Calculated properties

Cu2AuIn (F-43m) (at 8 GPa) was studied in DFT-PBEsol, where its softest optical mode frequency at q = 0 (negative if unstable) equals 120.3 cm^-1.
monoclinic ordered GeSe0.5Te0.5 (P2_1/m) was studied in DFT-HSE06, where its calculated band gap equals 0.9 eV.
Within MACE-MPA-0 (machine-learned potential), tetragonal Mn5Co4Ni (P4/mmm) is found to have a formation energy per atom of -0.1 eV/atom.
Tl8WSSe6 (P3m1) was studied in DFT-r2SCAN, where its density of states within about 0.4 eV of the Fermi energy equals 0.431 states/eV per atom.
Within DFT-PBE, hexagonal SiC (P6_3/mmc) is found to have a lattice parameter a of 2.872 Å, a lattice constant c of 4.755 Å, a mass density of 3.921 g/cm3, a nearest-neighbor distance averaged over all atoms of 2.040 Å, a minimum distance from C to its nearest neighbors of 2.040 Å and a longest C bond length in the first coordination shell of 2.040 Å. In the lab, SiC (6H, P63mc) shows a density of 3210 kg/m³ (300 K).
ZnGe4S5 (I4/mmm) was studied in PET-OMat-S (machine-learned potential), where its formation energy per atom equals -0.3 eV/atom.
Within r²SCAN+D3(BJ), gamma-InSe (R3m) is found to have a calculated band gap of 0.7 eV. In experiments on it, the band gap is 1.32 eV (rhombohedral, indirect).
tetragonal Mn3Co3Sn2 (P-4m2) (-2.4% biaxial strain in the (001) plane, other dimensions held) was studied in rSCAN, where its magnetic moment per atom equals 1.8 μ_B/atom.